DFT results

BaCaGaF<sub>7</sub> (space group P2<sub>1</sub>/c) by DD-r²SCANH with spin-orbit coupling -> calculated band gap 11.95 eV
(211)-oriented Na<sub>2</sub>Sn<sub>2</sub>Se<sub>3</sub> surface (space group I2<sub>1</sub>3) by r²SCAN+rVV10 -> surface energy 0.42 J/m2
Hf<sub>2</sub>GaN (space group P6<sub>3</sub>/mmc), single arsenic impurity atom by r²SCAN -> heat of solution of As -0.99 eV, heat of solution of As at saturation 0.68 eV, change of volume by one atom of As -1.8 Å³
K<sub>2</sub>In<sub>7</sub>Bi (space group P4mm) by r²SCAN+rVV10 -> volume 31.1 Å³/atom
(111)-oriented MnCo<sub>7</sub> surface (space group Fm-3m) by r²SCAN -> surface energy 2.42 J/m2
Pd<sub>7</sub>WSe<sub>16</sub> (space group R-3) by r²SCAN+rVV10 -> bulk modulus 101 GPa
(100)-oriented CdSiN<sub>2</sub> surface (space group Pna2<sub>1</sub>) by band alignment in G0W0 (on r²SCAN's bands) -> ionisation energy by G0W0 6.56 eV, electron affinity by G0W0 3.47 eV, margin for making hydrogen at pH 7 by G0W0 0.56 eV, margin for making oxygen at pH 7 by G0W0 1.30 eV, limiting margin for splitting neutral water by G0W0 at the most stable face 0.56 eV
Y<sub>2</sub>Ni<sub>2</sub>Cu<sub>15</sub> (space group R-3m) by r²SCAN -> bulk modulus 138 GPa